DFT results

In the lab, Ag (Fm-3m) shows a shear modulus of 28.6 GPa, a Young's modulus of 82.7 GPa (isotropic), a C12 of 90 GPa (fcc, single crystal) and a C44 of 46.1 GPa (fcc, 298 K). At the DFT (PBEsol) level, Ag shows a density of states at the Fermi energy of 0.265 states/eV per atom, a Fermi velocity averaged over the Fermi surface of 14.21 10⁵ m/s, a Voigt–Reuss–Hill shear modulus of 35.07 GPa, a Hill-averaged Young's modulus of 95.77 GPa, a C12 of 106.1 GPa and a C44 of 53.44 GPa. According to DFT (PBE), ScInN2 (P4/nmm) has an average electron effective mass of 0.33 m0.